formula, space group, case, theory, remark, result
[Cu(C2H4N4)(H2O)5]²⁺ complex in water, -, "octahedral, doublet, ligand bound by 1 ring N, protonated at ring N; ligand, in any protonation state: 3-amino-1,2,4-triazole", ωB97M-V/SMD//B3LYP-D4 with no outer waters, -, HOMO energy -9.176 eV; LUMO energy (may be a diffuse state) -0.967 eV; continuum solvation energy -882.3 kJ/mol; dipole moment (about the center of mass) 14.49 D
OSiO* → SiO* + O* on the Si-terminated Mo3Si(110) surface, -, -, RPBE//rev-vdW-DF2, not checked against measurements, reaction energy (each species adsorbed separately) 0.61 eV
a parallel bilayer of SnSe2 on ZrSe2 sliding from AbC AbC to AbC BcA stacking, -, "sites lettered from the bottom, anions in capitals, strained to a common lattice", optB86b-vdW, not checked against measurements, lattice constant 3.796 Å; change in the electrostatic potential step (vacuum above minus below) -56.1 mV; switchable 2D polarization (half the magnitude of the change in the vertical dipole per area) 0.248 pC/m
hydrogen-terminated Si(001)-2×1 surface with SB steps in the non-rebonded configuration, -, "reaction Si2H6(g) + H* → Si2H5* + H2(g) (exchange with a surface group; the molecule's Si atom gives one of its own H atoms to the leaving group, and takes the surface's) at a surface Si atom at a step's edge, 4.73 nm² simulation cell", HSE06-D3(BJ)//r2SCAN+rVV10, not checked against measurements, "activation barrier (from the adsorbed state) 2.13 eV; transition-state energy (relative to the separated reactants) 1.68 eV; reverse barrier (from the adsorbed products) 2.06 eV; overall barrier (largest rise from any state to a later one, desorption included) 2.13 eV"
amorphous SiO2 with 4.1 OH per nm², -, "reaction O-H* + Mo(cht)(CO)3 → O-Mo(CO)3(cht·H)* (Mo(cht)(CO)3 = tricarbonyl(cycloheptatriene)molybdenum) at a full inhibitor layer of acetic acid (bound by AcOH + OH* → C2H3O2* + H2O; 3.4 per nm²), less one molecule per cell,, 1.45 nm² cell, gas at 10 Pa", transition-state theory on optB88-vdW//r2SCAN+rVV10, not checked against measurements; one patch of a glass that a learned potential made; the slab has a lower form; with estimated vibrations, "Arrhenius activation energy of the reaction from the adsorbed state (250 °C) 1.03 eV; log10 of the rate constant of the reaction from the adsorbed state in s⁻¹ (250 °C) 1.6; log10 of the reverse rate constant in s⁻¹ (250 °C) 4.8; log10 of the forward rate per site in s⁻¹, ignoring the reverse reaction (250 °C) -3.6"
an O vacancy near the interface of Hf0.5Zr0.5O2/SiO2 on Si(001), -, "0.1 Å into the amorphous Hf0.5Zr0.5O2 from interface 3, the second interface of SiO2 with Hf0.5Zr0.5O2, at a site bonded to 1 Si + 1 Zr", r²SCAN, one site in one model; one charge is only metastable; a lower structure may be missing; the same calculation in HSE06 missed its lab check, transition level above valence band of Si (+2/0) -0.50 eV
amorphous oxide with a metal composition of In:Ga:Zn = 2:1:1, -, "O atom (neighbours Zn at 1.92 Å (which has 4 O), In at 2.06 Å (6 O), In at 2.13 Å (6 O), In at 2.23 Å (5 O); 3.37 Å from the defect) at an O vacancy holding one H (charge -1; as H on metal; the missing O was bonded to 1 In and 2 Ga; nearest metals Ga at 1.9 Å, In at 2.0 Å, Ga at 2.7 Å, Zn at 3.1 Å and Zn at 3.3 Å)", r²SCAN, "not checked against measurements; a learned potential made the glass; it may ionize in a larger cell; metals trap two of the electrons, and in HSE06 such forms are almost never as stable as charge +1; without the cell's charged background, about 0.2 eV higher per unit of positive charge; with the core hole its sign may differ", initial-state O 1s binding-energy shift (relative to its element's mean in the defect-free film) 0.05 eV; initial-state O 1s binding-energy shift (relative to the same atom without the defect) -0.47 eV
wurtzite GaN, P63mc, "W on Ga's site, net spin 1 μB at charge +2 and 2 μB at charge +1", DD-r2SCAN, "from an extrapolated curve; such barriers missed their lab check, and real ones can be far lower", classical capture barrier from the configuration-coordinate curves (hole capture at charge +1) 0.72 eV